Relaxed structures from a DFT study of Ti on Pt's site at the 1/2⟨110⟩ edge dislocation in Pt (Fm-3m)

They can include metastable forms and reference structures, such as a clean host or a free molecule. Learned potentials proposed many of the starting structures, and made any amorphous part.

The defect in the dipole's cell (Pt743Ti), relaxed in PBEsol with the first 504 atoms held:
744
Lattice="43.3988 0 0 0.072 27.0599 2.4003 0 0 9.6012" pbc="T T T"
Pt 17.412 1.173 0.75
Pt 43.316 1.232 0.742
Pt 14.518 1.335 0.722
Pt 2.809 1.381 0.715
Pt 5.726 1.518 0.681
Pt 11.602 1.488 0.688
Pt 8.665 1.58 0.66
Pt 23.445 7.534 0.747
Pt 37.28 7.6 0.739
Pt 20.682 7.667 0.737
Pt 40.041 7.738 0.734
Pt 17.937 7.819 0.743
Pt 42.781 7.883 0.747
Pt 40.439 1.08 0.767
Pt 26.212 7.436 0.76
Pt 28.977 7.391 0.767
Pt 31.743 7.41 0.764
Pt 34.511 7.485 0.752
Pt 2.082 8.025 0.79
Pt 15.229 7.973 0.779
Pt 12.57 8.113 0.848
Pt 4.732 8.146 0.865
Pt 9.952 8.165 0.94
Pt 7.347 8.165 0.953
Pt 4.16 3.632 1.438
Pt 13.181 3.594 1.448
Pt 7.147 3.736 1.368
Pt 10.206 3.72 1.379
Pt 38.896 3.206 1.547
Pt 18.976 3.287 1.53
Pt 16.093 3.446 1.497
Pt 41.762 3.354 1.523
Pt 1.244 3.5 1.489
Pt 21.845 3.13 1.555
Pt 36.039 3.062 1.568
Pt 27.621 9.682 1.561
Pt 30.361 9.668 1.561
Pt 33.1 9.714 1.558
Pt 24.885 9.754 1.558
Pt 35.837 9.81 1.553
Pt 22.155 9.873 1.556
Pt 38.565 9.943 1.554
Pt 19.439 10.027 1.564
Pt 41.279 10.098 1.567
Pt 16.738 10.197 1.588
Pt 0.58 10.257 1.594
Pt 3.273 10.402 1.622
Pt 14.047 10.358 1.616
Pt 5.969 10.489 1.647
Pt 11.354 10.469 1.641
Pt 41.15 17.002 1.604
Pt 0.471 17.15 1.611
Pt 16.879 17.1 1.604
Pt 14.154 17.236 1.605
Pt 3.203 17.269 1.608
Pt 5.941 17.346 1.603
Pt 11.42 17.329 1.602
Pt 8.681 17.368 1.6
Pt 8.66 10.507 1.666
Pt 8.688 5.866 1.974
Pt 5.533 5.843 2.118
Pt 2.531 5.758 2.249
Pt 11.842 5.82 2.151
Pt 20.533 5.422 2.327
Pt 37.377 5.354 2.34
Pt 40.203 5.492 2.32
Pt 17.694 5.571 2.301
Pt 43.044 5.632 2.295
Pt 14.817 5.712 2.26
Pt 4.418 26.31 2.348
Pt 31.757 5.147 2.376
Pt 26.166 5.177 2.37
Pt 34.561 5.232 2.36
Pt 23.356 5.284 2.35
Pt 20.851 12.245 2.371
Pt 37.163 12.164 2.366
Pt 39.872 12.318 2.374
Pt 18.147 12.415 2.383
Pt 42.578 12.48 2.388
Pt 1.885 12.632 2.4
Pt 15.444 12.582 2.395
Pt 4.597 12.744 2.408
Pt 12.735 12.714 2.404
Pt 7.311 12.796 2.412
Pt 10.022 12.786 2.411
Pt 15.608 19.448 2.42
Pt 42.407 19.356 2.429
Pt 1.774 19.486 2.419
Pt 4.543 19.587 2.405
Pt 7.31 19.64 2.396
Pt 10.076 19.632 2.397
Pt 12.842 19.562 2.407
Pt 39.183 25.865 2.411
Pt 18.806 25.957 2.397
Pt 42.058 26.018 2.387
Pt 15.921 26.121 2.374
Pt 1.537 26.17 2.368
Pt 13.036 26.275 2.353
Pt 1.36 1.307 3.129
Pt 15.967 1.255 3.136
Pt 13.063 1.415 3.107
Pt 4.264 1.453 3.1
Pt 10.136 1.548 3.07
Pt 7.193 1.566 3.065
Pt 35.895 7.538 3.145
Pt 22.062 7.597 3.141
Pt 19.306 7.742 3.137
Pt 38.662 7.667 3.135
Pt 41.415 7.81 3.138
Pt 39.002 1.004 3.178
Pt 18.854 1.091 3.163
Pt 41.877 1.156 3.155
Pt 27.594 7.406 3.165
Pt 30.36 7.392 3.167
Pt 33.126 7.441 3.159
Pt 24.828 7.48 3.154
Pt 16.577 7.897 3.157
Pt 0.738 7.955 3.165
Pt 13.893 8.047 3.209
Pt 3.413 8.092 3.224
Pt 38.496 14.54 3.175
Pt 19.528 14.634 3.18
Pt 41.202 14.703 3.189
Pt 16.824 14.803 3.191
Pt 0.512 14.858 3.198
Pt 14.113 14.948 3.196
Pt 3.228 14.984 3.2
Pt 11.395 15.045 3.199
Pt 5.949 15.063 3.201
Pt 8.673 15.086 3.201
Pt 40.861 21.53 3.245
Pt 17.132 21.625 3.233
Pt 0.288 21.669 3.225
Pt 3.105 21.793 3.205
Pt 14.31 21.76 3.21
Pt 5.91 21.883 3.187
Pt 8.705 21.911 3.182
Pt 11.502 21.864 3.191
Pt 6.042 8.174 3.312
Pt 11.258 8.158 3.294
Pt 8.649 8.152 3.365
Pt 5.642 3.694 3.805
Pt 8.679 3.743 3.753
Pt 11.704 3.664 3.817
Pt 20.412 3.208 3.944
Pt 40.328 3.28 3.936
Pt 17.537 3.367 3.915
Pt 43.2 3.428 3.908
Pt 14.642 3.522 3.876
Pt 2.696 3.568 3.866
Pt 37.467 3.132 3.958
Pt 26.252 9.711 3.96
Pt 28.991 9.667 3.962
Pt 31.731 9.684 3.96
Pt 23.519 9.808 3.956
Pt 34.469 9.757 3.956
Pt 20.795 9.947 3.958
Pt 37.202 9.873 3.952
Pt 39.924 10.019 3.959
Pt 18.087 10.111 3.975
Pt 42.631 10.178 3.98
Pt 1.927 10.334 4.009
Pt 15.392 10.281 4.002
Pt 12.701 10.422 4.028
Pt 4.62 10.455 4.034
Pt 39.795 16.923 3.995
Pt 18.236 17.021 3.999
Pt 42.508 17.078 4.01
Pt 1.836 17.214 4.011
Pt 15.518 17.173 4.006
Pt 4.572 17.314 4.006
Pt 12.788 17.289 4.004
Pt 7.311 17.365 4.002
Pt 10.051 17.356 4.001
Pt 42.165 23.816 4.018
Pt 15.818 23.917 4.005
Pt 1.624 23.961 3.997
Pt 4.471 24.086 3.977
Pt 12.964 24.055 3.982
Pt 7.304 24.162 3.959
Pt 10.127 24.151 3.961
Pt 7.317 10.505 4.061
Pt 10.005 10.495 4.056
Pt 7.119 5.864 4.41
Pt 10.266 5.852 4.442
Pt 4.008 5.808 4.603
Pt 13.348 5.773 4.622
Pt 21.946 5.351 4.739
Pt 38.789 5.422 4.731
Pt 19.116 5.496 4.715
Pt 16.263 5.643 4.684
Pt 41.62 5.563 4.709
Pt 1.079 5.698 4.677
Pt 11.596 26.341 4.74
Pt 5.856 26.368 4.736
Pt 8.725 26.417 4.723
Pt 27.565 5.142 4.778
Pt 30.359 5.126 4.781
Pt 24.762 5.225 4.761
Pt 33.158 5.183 4.77
Pt 35.968 5.289 4.751
Pt 35.806 12.097 4.764
Pt 22.205 12.166 4.768
Pt 38.518 12.239 4.769
Pt 19.498 12.329 4.777
Pt 41.225 12.399 4.781
Pt 16.796 12.501 4.79
Pt 0.532 12.559 4.795
Pt 3.24 12.694 4.805
Pt 14.09 12.654 4.8
Pt 5.954 12.777 4.811
Pt 8.666 12.799 4.812
Pt 11.379 12.758 4.808
Pt 41.029 19.284 4.829
Pt 0.39 19.424 4.825
Pt 16.989 19.379 4.824
Pt 3.159 19.541 4.813
Pt 14.225 19.51 4.814
Pt 5.927 19.62 4.8
Pt 8.693 19.644 4.795
Pt 11.458 19.604 4.801
Pt 40.621 25.941 4.799
Pt 17.364 26.039 4.785
Pt 0.098 26.094 4.778
Pt 2.978 26.243 4.759
Pt 14.478 26.2 4.764
Pt 43.316 1.232 5.543
Pt 14.518 1.335 5.522
Pt 2.809 1.381 5.516
Pt 5.725 1.518 5.482
Pt 11.602 1.488 5.488
Pt 8.665 1.58 5.461
Pt 23.445 7.534 5.547
Pt 37.28 7.6 5.54
Pt 20.682 7.667 5.538
Pt 40.041 7.738 5.535
Pt 17.937 7.819 5.544
Pt 42.781 7.883 5.548
Pt 40.439 1.08 5.568
Pt 17.412 1.173 5.55
Pt 26.212 7.436 5.561
Pt 28.977 7.391 5.568
Pt 31.743 7.41 5.564
Pt 34.511 7.485 5.552
Pt 2.082 8.025 5.591
Pt 15.229 7.973 5.579
Pt 12.57 8.113 5.649
Pt 39.849 14.621 5.582
Pt 18.177 14.72 5.586
Pt 42.556 14.782 5.594
Pt 1.869 14.926 5.6
Pt 15.47 14.881 5.594
Pt 4.588 15.03 5.601
Pt 12.755 15.003 5.598
Pt 7.311 15.082 5.602
Pt 10.034 15.073 5.6
Pt 42.275 21.6 5.635
Pt 1.698 21.734 5.615
Pt 15.719 21.695 5.622
Pt 4.509 21.844 5.595
Pt 12.904 21.818 5.6
Pt 7.308 21.906 5.583
Pt 10.102 21.896 5.585
Pt 4.732 8.146 5.665
Pt 9.952 8.165 5.741
Pt 7.347 8.165 5.753
Pt 4.16 3.632 6.238
Pt 13.181 3.594 6.249
Pt 7.147 3.735 6.168
Pt 10.206 3.72 6.18
Pt 38.896 3.205 6.348
Pt 18.976 3.287 6.331
Pt 16.093 3.446 6.298
Pt 41.762 3.354 6.324
Pt 1.244 3.5 6.29
Pt 21.845 3.13 6.356
Pt 36.039 3.062 6.368
Pt 27.621 9.682 6.362
Pt 30.361 9.668 6.362
Pt 33.1 9.714 6.358
Pt 24.885 9.754 6.358
Pt 35.837 9.81 6.354
Pt 22.155 9.873 6.356
Pt 38.565 9.943 6.354
Pt 19.439 10.027 6.365
Pt 41.279 10.098 6.368
Pt 16.738 10.197 6.388
Pt 0.58 10.257 6.395
Pt 3.273 10.402 6.422
Pt 14.048 10.358 6.416
Pt 5.969 10.489 6.448
Pt 11.354 10.469 6.441
Pt 41.15 17.002 6.404
Pt 0.471 17.15 6.412
Pt 16.879 17.1 6.404
Pt 14.154 17.236 6.406
Pt 3.203 17.269 6.409
Pt 5.941 17.346 6.404
Pt 11.42 17.329 6.403
Pt 8.681 17.368 6.401
Pt 40.733 23.742 6.43
Pt 17.25 23.84 6.417
Pt 0.196 23.89 6.408
Pt 3.049 24.027 6.387
Pt 14.389 23.989 6.393
Pt 5.89 24.133 6.367
Pt 11.543 24.111 6.371
Pt 8.715 24.169 6.358
Pt 8.66 10.507 6.466
Pt 8.688 5.866 6.775
Pt 5.533 5.843 6.918
Pt 2.531 5.758 7.05
Pt 11.842 5.82 6.951
Pt 20.533 5.422 7.128
Pt 37.377 5.354 7.141
Pt 40.203 5.492 7.121
Pt 17.694 5.571 7.102
Pt 43.044 5.632 7.095
Pt 14.817 5.712 7.061
Pt 4.418 26.31 7.148
Pt 7.292 26.408 7.126
Pt 10.159 26.393 7.129
Pt 31.757 5.147 7.177
Pt 26.166 5.177 7.171
Pt 34.561 5.232 7.161
Pt 23.356 5.284 7.151
Pt 20.851 12.245 7.172
Pt 37.163 12.164 7.166
Pt 39.872 12.318 7.175
Pt 18.147 12.415 7.183
Pt 42.578 12.48 7.188
Pt 1.885 12.632 7.2
Pt 15.444 12.582 7.196
Pt 4.597 12.744 7.208
Pt 12.735 12.714 7.205
Pt 7.311 12.796 7.213
Pt 10.022 12.786 7.211
Pt 15.608 19.448 7.22
Pt 42.407 19.356 7.229
Pt 1.774 19.486 7.22
Pt 4.543 19.587 7.206
Pt 7.31 19.64 7.197
Pt 10.076 19.632 7.197
Pt 12.842 19.562 7.208
Pt 39.183 25.865 7.211
Pt 18.806 25.957 7.197
Pt 42.058 26.018 7.188
Pt 15.921 26.121 7.175
Pt 1.537 26.17 7.169
Pt 13.036 26.275 7.153
Pt 1.36 1.307 7.93
Pt 15.967 1.255 7.937
Pt 13.063 1.415 7.907
Pt 4.264 1.453 7.901
Pt 10.136 1.548 7.87
Pt 7.193 1.566 7.866
Pt 35.895 7.538 7.946
Pt 22.062 7.597 7.942
Pt 19.306 7.742 7.938
Pt 38.662 7.667 7.936
Pt 41.415 7.81 7.938
Pt 39.002 1.004 7.978
Pt 18.854 1.091 7.963
Pt 41.877 1.156 7.956
Pt 27.594 7.406 7.965
Pt 30.36 7.392 7.967
Pt 33.126 7.441 7.959
Pt 24.828 7.48 7.954
Pt 16.577 7.897 7.957
Pt 0.738 7.955 7.966
Pt 13.893 8.047 8.01
Pt 3.413 8.092 8.025
Pt 38.496 14.54 7.975
Pt 19.528 14.634 7.98
Pt 41.202 14.703 7.989
Pt 16.824 14.803 7.991
Pt 0.512 14.858 7.998
Pt 14.113 14.948 7.997
Pt 3.228 14.984 8.001
Pt 11.395 15.045 7.999
Pt 5.949 15.063 8.002
Pt 8.673 15.086 8.002
Pt 40.861 21.53 8.046
Pt 17.132 21.625 8.033
Pt 0.288 21.669 8.025
Pt 3.105 21.793 8.005
Pt 14.31 21.76 8.011
Pt 5.91 21.883 7.988
Pt 8.705 21.911 7.982
Pt 11.502 21.864 7.991
Pt 6.042 8.174 8.112
Pt 11.258 8.158 8.095
Pt 8.649 8.152 8.166
Pt 5.642 3.694 8.605
Pt 8.679 3.743 8.554
Pt 11.704 3.664 8.617
Pt 20.412 3.208 8.744
Pt 40.328 3.28 8.737
Pt 17.537 3.367 8.716
Pt 43.2 3.428 8.709
Pt 14.642 3.523 8.676
Pt 2.696 3.568 8.667
Pt 37.467 3.132 8.758
Pt 26.252 9.711 8.76
Pt 28.991 9.667 8.763
Pt 31.731 9.684 8.761
Pt 23.519 9.808 8.757
Pt 34.469 9.757 8.756
Pt 20.795 9.947 8.759
Pt 37.202 9.873 8.753
Pt 39.924 10.019 8.759
Pt 18.087 10.111 8.775
Pt 42.631 10.178 8.78
Pt 1.927 10.334 8.809
Pt 15.392 10.281 8.803
Pt 12.701 10.422 8.828
Pt 4.62 10.455 8.834
Pt 39.795 16.923 8.795
Pt 18.236 17.021 8.799
Pt 42.508 17.078 8.81
Pt 1.836 17.214 8.811
Pt 15.518 17.173 8.807
Pt 4.572 17.314 8.806
Pt 12.788 17.289 8.805
Pt 7.311 17.365 8.802
Pt 10.051 17.356 8.802
Pt 42.165 23.816 8.819
Pt 15.818 23.917 8.805
Pt 1.624 23.961 8.798
Pt 4.471 24.086 8.777
Pt 12.964 24.055 8.782
Pt 7.304 24.162 8.76
Pt 10.127 24.151 8.762
Pt 7.317 10.505 8.862
Pt 10.005 10.495 8.857
Pt 7.119 5.864 9.211
Pt 10.266 5.852 9.242
Pt 4.008 5.808 9.403
Pt 13.348 5.773 9.423
Pt 21.946 5.351 9.539
Pt 38.789 5.422 9.531
Pt 19.116 5.496 9.516
Pt 16.263 5.643 9.485
Pt 41.62 5.563 9.51
Pt 1.079 5.698 9.477
Pt 11.596 26.341 9.541
Pt 5.856 26.368 9.536
Pt 8.725 26.417 9.523
Pt 27.565 5.142 9.578
Pt 30.359 5.126 9.581
Pt 24.762 5.225 9.562
Pt 33.158 5.183 9.57
Pt 35.968 5.289 9.551
Pt 35.806 12.097 9.564
Pt 22.205 12.166 9.569
Pt 38.518 12.239 9.57
Pt 19.498 12.329 9.577
Pt 41.225 12.399 9.581
Pt 16.796 12.501 9.59
Pt 0.532 12.559 9.595
Pt 3.24 12.694 9.605
Pt 14.09 12.654 9.601
Pt 5.954 12.777 9.611
Pt 8.666 12.799 9.613
Pt 11.379 12.758 9.609
Pt 41.029 19.284 9.63
Pt 0.39 19.424 9.626
Pt 16.989 19.379 9.625
Pt 3.159 19.541 9.613
Pt 14.225 19.51 9.614
Pt 5.927 19.62 9.6
Pt 8.693 19.644 9.596
Pt 11.458 19.604 9.602
Pt 40.621 25.941 9.599
Pt 17.364 26.039 9.586
Pt 0.098 26.094 9.578
Pt 2.978 26.243 9.559
Pt 14.478 26.2 9.565
Pt 39.849 14.621 10.383
Pt 18.177 14.72 10.386
Pt 42.556 14.782 10.395
Pt 1.869 14.926 10.4
Pt 15.47 14.881 10.395
Pt 4.588 15.03 10.401
Pt 12.755 15.003 10.398
Pt 7.311 15.082 10.402
Pt 10.034 15.073 10.401
Pt 42.275 21.6 10.436
Pt 1.698 21.734 10.415
Pt 15.719 21.695 10.422
Pt 4.509 21.844 10.396
Pt 12.904 21.818 10.4
Pt 7.308 21.906 10.383
Pt 10.102 21.896 10.385
Pt 40.733 23.742 11.23
Pt 17.25 23.84 11.217
Pt 0.196 23.89 11.208
Pt 3.049 24.027 11.188
Pt 14.389 23.989 11.194
Pt 5.89 24.133 11.167
Pt 11.543 24.111 11.171
Pt 8.715 24.169 11.158
Pt 7.292 26.408 11.927
Pt 10.159 26.393 11.93
Pt 28.937 0.627 0.847
Pt 26.067 0.701 0.827
Pt 31.807 0.665 0.835
Pt 23.187 0.839 0.799
Pt 34.683 0.777 0.81
Pt 37.563 0.925 0.788
Pt 20.299 1.006 0.775
Pt 27.673 16.547 1.501
Pt 30.353 16.532 1.494
Pt 24.974 16.615 1.529
Pt 33.051 16.568 1.521
Pt 35.749 16.687 1.549
Pt 27.535 2.892 1.6
Pt 30.362 2.875 1.604
Pt 33.195 2.944 1.589
Pt 24.698 2.99 1.58
Pt 22.28 16.764 1.557
Pt 38.443 16.843 1.581
Pt 19.587 16.938 1.587
Pt 26.402 18.872 2.243
Pt 31.642 18.851 2.221
Pt 29.021 18.961 2.163
Pt 34.268 18.927 2.329
Pt 23.77 18.991 2.349
Pt 28.962 5.126 2.381
Pt 26.281 11.996 2.365
Pt 29.001 11.955 2.364
Pt 31.722 11.968 2.364
Pt 34.446 12.04 2.362
Pt 23.561 12.095 2.365
Pt 36.936 19.068 2.393
Pt 21.092 19.154 2.404
Pt 39.656 19.211 2.423
Pt 18.364 19.307 2.423
Pt 36.295 25.711 2.442
Pt 21.702 25.787 2.427
Pt 27.538 25.487 2.507
Pt 30.461 25.469 2.515
Pt 24.62 25.618 2.462
Pt 33.38 25.565 2.476
Pt 30.381 0.644 3.248
Pt 27.491 0.664 3.245
Pt 33.263 0.731 3.228
Pt 24.609 0.781 3.218
Pt 36.126 0.846 3.196
Pt 21.74 0.919 3.183
Pt 24.94 14.325 3.157
Pt 27.654 14.265 3.152
Pt 30.361 14.25 3.15
Pt 33.076 14.281 3.153
Pt 35.789 14.39 3.162
Pt 22.231 14.463 3.166
Pt 22.874 21.334 3.303
Pt 35.102 21.268 3.324
Pt 38.02 21.391 3.27
Pt 19.968 21.479 3.259
Pt 25.988 21.211 3.474
Pt 31.95 21.175 3.514
Ti 28.989 21.157 3.57
Pt 31.7 16.548 3.906
Pt 26.325 16.577 3.915
Pt 29.014 16.571 3.889
Pt 34.4 16.618 3.936
Pt 23.626 16.681 3.943
Pt 26.115 2.937 3.995
Pt 28.948 2.874 4.005
Pt 31.78 2.903 4.001
Pt 34.621 3 3.98
Pt 23.268 3.057 3.97
Pt 37.094 16.764 3.965
Pt 20.936 16.852 3.973
Pt 39.299 23.667 4.043
Pt 18.686 23.761 4.03
Pt 24.542 23.432 4.11
Pt 33.438 23.378 4.128
Pt 36.404 23.516 4.077
Pt 21.583 23.594 4.061
Pt 27.551 23.3 4.208
Pt 30.422 23.287 4.222
Pt 27.717 18.935 4.583
Pt 30.327 18.934 4.57
Pt 25.095 18.918 4.697
Pt 32.947 18.872 4.676
Pt 24.92 12.04 4.765
Pt 27.641 11.97 4.762
Pt 30.362 11.956 4.761
Pt 33.084 11.999 4.763
Pt 35.594 18.995 4.764
Pt 22.44 19.073 4.78
Pt 38.292 19.138 4.812
Pt 19.732 19.231 4.817
Pt 34.838 25.629 4.848
Pt 23.161 25.695 4.835
Pt 37.741 25.784 4.823
Pt 20.255 25.869 4.809
Pt 28.994 25.497 4.939
Pt 31.936 25.532 4.901
Pt 26.062 25.57 4.889
Pt 29.007 14.246 5.549
Pt 28.937 0.637 5.636
Pt 26.051 0.707 5.633
Pt 31.821 0.668 5.639
Pt 23.177 0.842 5.605
Pt 34.692 0.779 5.615
Pt 37.563 0.924 5.588
Pt 20.299 1.005 5.574
Pt 26.297 14.287 5.553
Pt 31.717 14.259 5.551
Pt 34.432 14.331 5.557
Pt 23.585 14.39 5.561
Pt 20.88 14.547 5.573
Pt 37.142 14.463 5.568
Pt 18.55 21.553 5.647
Pt 33.637 21.215 5.742
Pt 24.329 21.265 5.716
Pt 36.582 21.323 5.681
Pt 21.405 21.403 5.669
Pt 39.443 21.459 5.658
Pt 27.492 21.204 5.945
Pt 30.448 21.193 5.978
Pt 30.355 16.54 6.289
Pt 24.975 16.623 6.332
Pt 27.669 16.55 6.296
Pt 33.05 16.576 6.324
Pt 27.533 2.89 6.403
Pt 30.364 2.873 6.406
Pt 33.198 2.943 6.393
Pt 24.694 2.99 6.385
Pt 35.746 16.689 6.351
Pt 22.283 16.767 6.359
Pt 38.442 16.844 6.382
Pt 19.588 16.939 6.388
Pt 20.133 23.679 6.443
Pt 25.977 23.367 6.547
Pt 34.95 23.446 6.494
Pt 23.038 23.513 6.478
Pt 37.854 23.591 6.457
Pt 32.002 23.33 6.565
Pt 28.981 23.346 6.675
Pt 26.414 18.9 7.038
Pt 29.023 18.881 6.966
Pt 31.63 18.877 7.017
Pt 34.259 18.935 7.125
Pt 23.78 19.001 7.146
Pt 28.962 5.125 7.182
Pt 29.001 11.949 7.162
Pt 26.28 11.996 7.163
Pt 31.723 11.968 7.162
Pt 34.446 12.042 7.162
Pt 23.561 12.097 7.166
Pt 36.934 19.067 7.192
Pt 21.095 19.154 7.203
Pt 39.654 19.212 7.226
Pt 18.365 19.308 7.226
Pt 36.295 25.708 7.235
Pt 21.703 25.784 7.222
Pt 27.506 25.511 7.317
Pt 30.487 25.488 7.322
Pt 24.599 25.625 7.26
Pt 33.4 25.57 7.271
Pt 27.504 0.644 8.037
Pt 30.372 0.625 8.041
Pt 33.247 0.715 8.026
Pt 24.625 0.765 8.018
Pt 21.739 0.924 7.99
Pt 36.126 0.852 8.002
Pt 27.652 14.246 7.953
Pt 30.362 14.233 7.951
Pt 24.94 14.329 7.957
Pt 33.076 14.285 7.953
Pt 35.788 14.391 7.962
Pt 22.231 14.465 7.967
Pt 22.849 21.334 8.101
Pt 35.132 21.265 8.116
Pt 38.009 21.391 8.074
Pt 19.98 21.48 8.062
Pt 25.766 21.213 8.205
Pt 32.194 21.179 8.241
Pt 28.974 21.168 8.393
Pt 29.013 16.525 8.686
Pt 31.702 16.538 8.706
Pt 26.322 16.568 8.714
Pt 34.401 16.623 8.737
Pt 23.626 16.687 8.744
Pt 26.12 2.929 8.793
Pt 28.949 2.866 8.805
Pt 31.776 2.896 8.799
Pt 34.616 2.998 8.781
Pt 23.273 3.054 8.771
Pt 37.095 16.764 8.766
Pt 20.936 16.853 8.774
Pt 39.294 23.666 8.844
Pt 18.69 23.761 8.83
Pt 24.483 23.445 8.924
Pt 33.506 23.393 8.942
Pt 36.409 23.521 8.882
Pt 21.579 23.6 8.867
Pt 27.451 23.309 9.006
Pt 30.526 23.29 9.015
Pt 27.715 18.864 9.389
Pt 30.333 18.862 9.375
Pt 25.098 18.926 9.502
Pt 32.946 18.878 9.481
Pt 30.361 11.948 9.564
Pt 24.919 12.037 9.564
Pt 27.641 11.963 9.565
Pt 33.086 11.996 9.562
Pt 35.592 18.999 9.566
Pt 22.443 19.077 9.582
Pt 38.288 19.14 9.613
Pt 19.736 19.233 9.618
Pt 23.148 25.706 9.647
Pt 37.741 25.788 9.626
Pt 20.253 25.872 9.612
Pt 26.06 25.547 9.69
Pt 28.999 25.469 9.698
Pt 31.94 25.507 9.699
Pt 34.852 25.641 9.66
Pt 29.007 14.238 10.351
Pt 31.721 14.245 10.35
Pt 26.294 14.276 10.353
Pt 34.433 14.33 10.358
Pt 23.584 14.389 10.362
Pt 20.879 14.547 10.373
Pt 37.143 14.462 10.369
Pt 18.552 21.553 10.446
Pt 36.563 21.329 10.503
Pt 21.418 21.408 10.488
Pt 39.438 21.46 10.458
Pt 33.612 21.217 10.608
Pt 24.357 21.268 10.58
Pt 27.471 21.167 10.753
Pt 30.49 21.154 10.769
Pt 20.13 23.681 11.248
Pt 23.042 23.52 11.298
Pt 34.945 23.455 11.317
Pt 37.855 23.593 11.263
Pt 31.986 23.32 11.377
Pt 25.997 23.357 11.359
Pt 28.99 23.272 11.45
